DFT results

## LaPd2Al (space group Pmmn), on the lattice of SrPd2Al
HSE12s+SOC results
remark: doubtful
electronic density of states near the Fermi level (within about 0.2 eV): 0.511 states/eV per atom

## CaAgGe (space group P63/mmc)
DFT-LDA results
remark: doubtful
electronic density of states near the Fermi level (within about 0.2 eV): 0.511 states/eV per atom

## ω-titanium, +2.4% uniaxial strain along [1-100], other dimensions held
AM05 results
remark: doubtful: the average over energy may be far from the value at the Fermi level itself, and can even change the other way
electronic density of states near the Fermi level (within about 0.2 eV): 1.022 states/eV per atom

## ScAgCuCd (space group F-43m), on the lattice of ScAgCuIn
DFT (r2SCAN) results
electronic density of states near the Fermi level (within about 0.2 eV): 0.595 states/eV per atom
mean Fermi velocity ⟨vF⟩: 5.386 10⁵ m/s